{"compound": "orthorhombic CoMo5V6", "space_group": "Immm", "method": "DFT-r2SCAN", "states at the Fermi level per eV per atom of its element (V 3d)": 0.53, "states at the Fermi level per eV per atom of its element (Mo 4d)": 0.45, "states at the Fermi level per eV per atom of its element (Co 3d)": 0.66}
{"compound": "orthorhombic AgSc6Te2", "space_group": "Pnma", "method": "DFT-r2SCAN", "states at the Fermi level per eV per atom of its element (Sc 3d)": 1.06, "states at the Fermi level per eV per atom of its element (Ag 4d)": 0.070, "states at the Fermi level per eV per atom of its element (Te 5s)": 0.008, "states at the Fermi level per eV per atom of its element (Te 5p)": 0.043}
{"compound": "monoclinic Ag2Au5Cu2", "space_group": "C2/m", "method": "DFT-r2SCAN", "states at the Fermi level per eV per atom of its element (Cu 3d)": 0.096, "states at the Fermi level per eV per atom of its element (Ag 4d)": 0.041, "states at the Fermi level per eV per atom of its element (Au 5d)": 0.076}
{"compound": "YNi2Sn", "space_group": "Pmma", "method": "DFT-r2SCAN", "states at the Fermi level per eV per atom of its element (Y 4d)": 0.51, "states at the Fermi level per eV per atom of its element (Ni 3d)": 0.52, "states at the Fermi level per eV per atom of its element (Sn 5s)": 0.074, "states at the Fermi level per eV per atom of its element (Sn 5p)": 0.45}
{"compound": "orthorhombic heptachromium tricarbide", "method": "DFT-r2SCAN", "states at the Fermi level per eV per atom of its element (Cr 3d)": 0.88, "states at the Fermi level per eV per atom of its element (C 2p)": 0.081}
{"compound": "tetragonal CoGaMg2Sr", "space_group": "P4/mmm", "method": "DFT-r2SCAN", "states at the Fermi level per eV per atom of its element (Sr 4d)": 0.80, "states at the Fermi level per eV per atom of its element (Co 3d)": 0.46, "states at the Fermi level per eV per atom of its element (Ga 4s)": 0.013, "states at the Fermi level per eV per atom of its element (Ga 4p)": 0.21}
{"compound": "monoclinic As4HfNiPd3TiZr", "space_group": "Pm", "method": "DFT-r2SCAN", "states at the Fermi level per eV per atom of its element (Hf 5d)": 0.14, "states at the Fermi level per eV per atom of its element (Zr 4d)": 0.14, "states at the Fermi level per eV per atom of its element (Ti 3d)": 0.25, "states at the Fermi level per eV per atom of its element (Ni 3d)": 0.12, "states at the Fermi level per eV per atom of its element (Pd 4d)": 0.062, "states at the Fermi level per eV per atom of its element (As 4s)": 0.003}
{"compound": "Y8RhAg2", "space_group": "C2/m", "method": "DFT-r2SCAN", "states at the Fermi level per eV per atom of its element (Y 4d)": 0.72, "states at the Fermi level per eV per atom of its element (Rh 4d)": 0.25, "states at the Fermi level per eV per atom of its element (Ag 4d)": 0.045}
{"compound": "MgMn6P4", "space_group": "P-6m2", "method": "DFT-r2SCAN", "states at the Fermi level per eV per atom of its element (Mn 3d)": 0.57, "states at the Fermi level per eV per atom of its element (P 3p)": 0.16}
{"compound": "tetragonal GaNi9Sn2", "space_group": "P4/mmm", "method": "DFT-r2SCAN", "states at the Fermi level per eV per atom of its element (Ni 3d)": 0.58, "states at the Fermi level per eV per atom of its element (Ga 4s)": 0.047, "states at the Fermi level per eV per atom of its element (Ga 4p)": 0.12, "states at the Fermi level per eV per atom of its element (Sn 5s)": 0.076, "states at the Fermi level per eV per atom of its element (Sn 5p)": 0.11}
{"compound": "trigonal AuInSb", "space_group": "P3m1", "method": "r²SCAN+rVV10", "states at the Fermi level per eV per atom of its element (Au 5d)": 0.11, "states at the Fermi level per eV per atom of its element (In 5s)": 0.11, "states at the Fermi level per eV per atom of its element (In 5p)": 0.34, "states at the Fermi level per eV per atom of its element (Sb 5s)": 0.037, "states at the Fermi level per eV per atom of its element (Sb 5p)": 0.78}
{"compound": "tetragonal AgCa2Cu", "space_group": "P4/mmm", "method": "DFT-r2SCAN", "states at the Fermi level per eV per atom of its element (Ca 3d)": 0.81, "states at the Fermi level per eV per atom of its element (Cu 3d)": 0.063, "states at the Fermi level per eV per atom of its element (Ag 4d)": 0.031}